Calculated properties

Formula; Symmetry; Method; Result
BeP; C2/m; r²SCAN; "P 3p orbital occupancy per atom 3.5; normalized first moment of the occupied P 3p projected density of states about the VBM -4.07 eV"
V3O7; Pmmn; r²SCAN+U+rVV10; "V 3d orbital occupancy per atom 2.9; normalized first moment of the occupied V 3d projected density of states about the VBM -4.49 eV; O 2p orbital occupancy per atom 4.7; normalized first moment of the occupied O 2p projected density of states about the VBM -3.99 eV"
Sc2Pd3Al9; C2/c; r²SCAN; "Sc 3d orbital occupancy per atom 2.1; centre of gravity of the occupied Sc 3d states with respect to the Fermi energy -2.18 eV; Pd 4d orbital occupancy per atom 9.3; centre of gravity of the occupied Pd 4d states with respect to the Fermi energy -5.10 eV; Al 3p orbital occupancy per atom 2.2; centre of gravity of the occupied Al 3p states with respect to the Fermi energy -4.29 eV"
CaAu2Ge2; I4/mmm; r²SCAN; "Au 5d orbital occupancy per atom 9.7; centre of gravity of the occupied Au 5d states with respect to the Fermi energy -4.90 eV; Ge 4s orbital occupancy per atom 1.7; centre of gravity of the occupied Ge 4s states with respect to the Fermi energy -8.14 eV; Ge 4p orbital occupancy per atom 2.9; centre of gravity of the occupied Ge 4p states with respect to the Fermi energy -3.58 eV"
SrCe2ZnN4; Cmcm; r²SCAN; "N 2p orbital occupancy per atom 4.1; normalized first moment of the occupied N 2p projected density of states about the VBM -1.55 eV"
Sc6RhO12; R-3; r²SCAN; "Sc 3d orbital occupancy per atom 1.2; normalized first moment of the occupied Sc 3d projected density of states about the VBM -2.48 eV; Rh 4d orbital occupancy per atom 6.4; normalized first moment of the occupied Rh 4d projected density of states about the VBM -4.62 eV; O 2p orbital occupancy per atom 4.9; normalized first moment of the occupied O 2p projected density of states about the VBM -2.06 eV"
Ga2SnBi; P21/m; r²SCAN+rVV10; "Ga 4s orbital occupancy per atom 1.2; centre of gravity of the occupied Ga 4s states with respect to the Fermi energy -5.77 eV; Ga 4p orbital occupancy per atom 1.9; centre of gravity of the occupied Ga 4p states with respect to the Fermi energy -4.19 eV; Sn 5s orbital occupancy per atom 1.5; centre of gravity of the occupied Sn 5s states with respect to the Fermi energy -6.67 eV"
Rb2BiF5; Pnma; r²SCAN; "F 2p orbital occupancy per atom 5.7; normalized first moment of the occupied F 2p projected density of states about the VBM -2.44 eV"
C24H28N4O14; P1; r²SCAN+rVV10; "C 2p orbital occupancy per atom 2.4; normalized first moment of the occupied C 2p projected density of states about the VBM -6.17 eV; H 1s orbital occupancy per atom 0.5; normalized first moment of the occupied H 1s projected density of states about the VBM -7.06 eV; O 2p orbital occupancy per atom 4.6; normalized first moment of the occupied O 2p projected density of states about the VBM -4.71 eV"
Sr9In3N2; P-3m1; r²SCAN; "In 5s orbital occupancy per atom 1.7; centre of gravity of the occupied In 5s states with respect to the Fermi energy -4.92 eV; In 5p orbital occupancy per atom 3.3; centre of gravity of the occupied In 5p states with respect to the Fermi energy -0.77 eV; N 2p orbital occupancy per atom 4.9; centre of gravity of the occupied N 2p states with respect to the Fermi energy -1.89 eV"
ZnIn4; I4/mmm; r²SCAN; "Zn 3d orbital occupancy per atom 10; centre of gravity of the occupied Zn 3d states with respect to the Fermi energy -7.68 eV; In 5s orbital occupancy per atom 1.3; centre of gravity of the occupied In 5s states with respect to the Fermi energy -4.65 eV; In 5p orbital occupancy per atom 1.9; centre of gravity of the occupied In 5p states with respect to the Fermi energy -3.70 eV"
AgAuTe; C2/m; r²SCAN+rVV10; "Ag 4d orbital occupancy per atom 9.9; centre of gravity of the occupied Ag 4d states with respect to the Fermi energy -4.30 eV; Au 5d orbital occupancy per atom 9.7; centre of gravity of the occupied Au 5d states with respect to the Fermi energy -4.10 eV; Te 5s orbital occupancy per atom 1.9; centre of gravity of the occupied Te 5s states with respect to the Fermi energy -11.43 eV"
Ba3Ag2Ge2; C2/m; r²SCAN; "Ge 4p orbital occupancy per atom 3.7; centre of gravity of the occupied Ge 4p states with respect to the Fermi energy -1.49 eV"
Ni2CoTi3(PO4)6; P1; r²SCAN+U; "P 3p orbital occupancy per atom 1.0; normalized first moment of the occupied P 3p projected density of states about the VBM -6.68 eV; O 2p orbital occupancy per atom 5.0; normalized first moment of the occupied O 2p projected density of states about the VBM -4.47 eV"
MgNi3Ga2; P63/mmc; r²SCAN; "Ni 3d orbital occupancy per atom 8.9; centre of gravity of the occupied Ni 3d states with respect to the Fermi energy -1.87 eV; Ga 4s orbital occupancy per atom 1.3; centre of gravity of the occupied Ga 4s states with respect to the Fermi energy -7.02 eV; Ga 4p orbital occupancy per atom 2.6; centre of gravity of the occupied Ga 4p states with respect to the Fermi energy -3.73 eV"
K2TlAs; Pbcm; r²SCAN+rVV10; "K 3p orbital occupancy per atom 6.0; centre of gravity of the occupied K 3p states with respect to the Fermi energy -14.56 eV; Tl 6s orbital occupancy per atom 1.5; centre of gravity of the occupied Tl 6s states with respect to the Fermi energy -5.60 eV; Tl 6p orbital occupancy per atom 1.9; As 4s orbital occupancy per atom 1.7"
AsSAt; P21/c; r²SCAN+rVV10; "As 4s orbital occupancy per atom 1.8; normalized first moment of the occupied As 4s projected density of states about the VBM -10.13 eV; As 4p orbital occupancy per atom 2.8; S 3p orbital occupancy per atom 4.4; normalized first moment of the occupied S 3p projected density of states about the VBM -2.79 eV; At 6p orbital occupancy per atom 5.1"
C16H28CoN10O10; P-1; r²SCAN+rVV10; "Co 3d orbital occupancy per atom 7.2; normalized first moment of the occupied Co 3d projected density of states about the VBM -1.79 eV; C 2p orbital occupancy per atom 2.6; normalized first moment of the occupied C 2p projected density of states about the VBM -6.66 eV; O 2p orbital occupancy per atom 4.9; normalized first moment of the occupied O 2p projected density of states about the VBM -5.26 eV"
La2NiPd3Ge4; P-4m2; r²SCAN; "La 5d orbital occupancy per atom 2.1; centre of gravity of the occupied La 5d states with respect to the Fermi energy -2.55 eV; La 4f orbital occupancy per atom 0.2; centre of gravity of the occupied La 4f states with respect to the Fermi energy -1.93 eV; Ni 3d orbital occupancy per atom 8.9; centre of gravity of the occupied Ni 3d states with respect to the Fermi energy -1.68 eV"
Cs2TlYF6; Fm-3m; r²SCAN; "Y 4d orbital occupancy per atom 1.1; normalized first moment of the occupied Y 4d projected density of states about the VBM -3.34 eV; F 2p orbital occupancy per atom 5.7; normalized first moment of the occupied F 2p projected density of states about the VBM -2.77 eV"
Dy3Ir3Ga8; Immm; r²SCAN; "Ga 4p orbital occupancy per atom 2.2; centre of gravity of the occupied Ga 4p states with respect to the Fermi energy -3.53 eV"
Nb4NiRu5; C2/m; r²SCAN; "Nb 4d orbital occupancy per atom 4.1; centre of gravity of the occupied Nb 4d states with respect to the Fermi energy -3.28 eV; Ni 3d orbital occupancy per atom 8.8; centre of gravity of the occupied Ni 3d states with respect to the Fermi energy -2.25 eV; Ru 4d orbital occupancy per atom 7.3; centre of gravity of the occupied Ru 4d states with respect to the Fermi energy -3.06 eV"
Rb2U2HfTe6; C2/m; r²SCAN+rVV10; "Rb 4p orbital occupancy per atom 6.0; centre of gravity of the occupied Rb 4p states with respect to the Fermi energy -12.47 eV; U 6d orbital occupancy per atom 2.1; U 5f orbital occupancy per atom 3.1; centre of gravity of the occupied U 5f states with respect to the Fermi energy -0.61 eV; Hf 5d orbital occupancy per atom 2.7"
Th2S3; Pnma; r²SCAN; "Th 6d orbital occupancy per atom 2.5; Th 5f orbital occupancy per atom 0.6; centre of gravity of the occupied Th 5f states with respect to the Fermi energy -3.01 eV; S 3p orbital occupancy per atom 4.4; centre of gravity of the occupied S 3p states with respect to the Fermi energy -4.68 eV"
C3H6Cl9N7OP6; P-1; r²SCAN+rVV10; "C 2p orbital occupancy per atom 3.0; normalized first moment of the occupied C 2p projected density of states about the VBM -4.45 eV; H 1s orbital occupancy per atom 0.7; normalized first moment of the occupied H 1s projected density of states about the VBM -4.67 eV; P 3p orbital occupancy per atom 1.5; normalized first moment of the occupied P 3p projected density of states about the VBM -5.99 eV"
La3ScSb4; P2/c; r²SCAN+rVV10; "La 5d orbital occupancy per atom 2.0; La 4f orbital occupancy per atom 0.2; centre of gravity of the occupied La 4f states with respect to the Fermi energy -1.26 eV; Sc 3d orbital occupancy per atom 1.6; centre of gravity of the occupied Sc 3d states with respect to the Fermi energy -1.62 eV; Sb 5s orbital occupancy per atom 1.5"
LaFeNi3Cu; P-6m2; r²SCAN; "La 5d orbital occupancy per atom 2.5; centre of gravity of the occupied La 5d states with respect to the Fermi energy -2.99 eV; La 4f orbital occupancy per atom 0.2; centre of gravity of the occupied La 4f states with respect to the Fermi energy -2.01 eV; Fe 3d orbital occupancy per atom 6.6; centre of gravity of the occupied Fe 3d states with respect to the Fermi energy -3.29 eV"
Zr7Ir3; P63mc; r²SCAN; "Zr 4d orbital occupancy per atom 3.0; centre of gravity of the occupied Zr 4d states with respect to the Fermi energy -2.00 eV; Ir 5d orbital occupancy per atom 7.9; centre of gravity of the occupied Ir 5d states with respect to the Fermi energy -3.38 eV"
Ti2CuAu; P4mm; r²SCAN; "Ti 3d orbital occupancy per atom 2.9; centre of gravity of the occupied Ti 3d states with respect to the Fermi energy -1.44 eV; Cu 3d orbital occupancy per atom 9.7; centre of gravity of the occupied Cu 3d states with respect to the Fermi energy -3.24 eV; Au 5d orbital occupancy per atom 9.6; centre of gravity of the occupied Au 5d states with respect to the Fermi energy -5.42 eV"
CsK2Cu3P2; R-3m; r²SCAN+rVV10; "P 3p orbital occupancy per atom 4.5; normalized first moment of the occupied P 3p projected density of states about the VBM -2.11 eV"
PrAlGe; I41md; r²SCAN; "Pr 5d orbital occupancy per atom 2.3; centre of gravity of the occupied Pr 5d states with respect to the Fermi energy -2.25 eV; Al 3p orbital occupancy per atom 2.0; centre of gravity of the occupied Al 3p states with respect to the Fermi energy -3.64 eV; Ge 4s orbital occupancy per atom 1.2; centre of gravity of the occupied Ge 4s states with respect to the Fermi energy -9.73 eV"
LaMgPd5P2; P4/mmm; r²SCAN; "P 3p orbital occupancy per atom 3.5; centre of gravity of the occupied P 3p states with respect to the Fermi energy -4.73 eV"